Computed values

A (110)-cut slab of InSb (~8 Å thick, outermost Sb replaced by P) was studied in r²SCAN, where its DOS within ~0.2 eV of EF equals 1.050 states/eV per atom.
Within r²SCAN, Mg substituting for Cu (Mg_Cu) in Cu2GeS3 (Imm2) (1/10 substitution) is found to have a DOS within ~0.4 eV of EF of 0.123 states/eV per atom.
the fergusonite LuNbO4 (110) surface (C2/c) (film 4.7 angstroms in thickness) was studied in r²SCAN+D3(BJ), where its ionization energy equals 6.73 eV.
The (110) surface of AuAlS2 (P2/c) (9.4 Å film) was studied in HSE06, where its ionization energy equals 6.38 eV.
Within LDA, the (11-20) surface of MgSc4C2S (P-6m2) (8.4 Å film) is found to have a DOS within ~0.2 eV of EF of 0.545 states/eV per atom.
Within r²SCAN+D4, a neutral K-on-Cs antisite (next to 3 Bi and 6 Cs) in Cs5KBi2 (P-6m2) (32-atom cell, from the pure elements) is found to have a defect formation enthalpy ΔHf of -0.13 eV.
Within r²SCAN, Pb substituting for Ge in alpha-cristobalite GeO2 (P41212) (1 in 8) is found to have a theoretical maximum gap around the Fermi energy of 2.819 eV and a theoretical E_gap (HOMO-LUMO) of 2.819 eV. Measurements on undoped GeO2 (rutile, P42/mnm) find a band gap of 4.68 eV.
Within HSE06, P substituting for Mg (P_Mg) in antifluorite Mg2Ge (1/16 substitution) (remark: doubtful) is found to have a total spin moment per cell of 0.250 Bohr magnetons and a highest spin magnetic moment among all atomic sites of 0.004 Bohr magnetons.
Within r²SCAN, the Ti4C2GeSn (11-20) surface (P-6m2) (film 4.7 angstroms in thickness) is found to have an electron work function of 3.39 eV.
Neutral Bi on the Y site (Bi_Y) in Y2BiSbO8 (Cmmm) (24-atom simulation cell, with respect to the elemental phases) was studied in BLYP (remark: doubtful: it includes the strain energy of another functional's geometry), where its defect formation enthalpy ΔHf equals 7.07 eV.
the Co2Cu5 (101) surface (I4/mmm) (film 10.0 angstroms in thickness) was studied in PBEsol, where its surface energy per unit area equals 2.20 J/m2.
The neutral Nb self-interstitial (Nb_i) in Nb2CSe2 (P-3m1) (35-atom simulation cell, with respect to the elemental phases) was studied in rVV10 (remark: doubtful), where its defect formation enthalpy ΔHf equals 1.56 eV.
SnZnS2 (P63mc) was studied in vdW-DF-cx, where its VRH shear modulus G equals 18.03 GPa, its Young's modulus (Voigt–Reuss–Hill average) equals 48.39 GPa, its C11 equals 71.31 GPa and its C12 equals 39.23 GPa.
Within HSE06, Sr2CaP4 (Fdd2) is found to have a ΔHf of -1.03 eV/atom.
S substituting for O (S_O) in CuAuO2 (P63/mmc) (1/16 substitution) was studied in r²SCAN, where its cell length a equals 3.015 Å, its lattice parameter c equals 12.29 Å, its average distance from the dopant site to its 4 nearest neighbors equals 2.188 Å and its change in average atomic volume equals 3.261 %.
The (100) surface of TlNiO3 (Pnma) (5.3 Å film) was studied in PBEsol+DMFT, where its maximum long-time d-shell magnetic moment in the paramagnetic phase equals 0.963 Bohr magnetons and its largest instantaneous d-electron local moment equals 1.380 Bohr magnetons.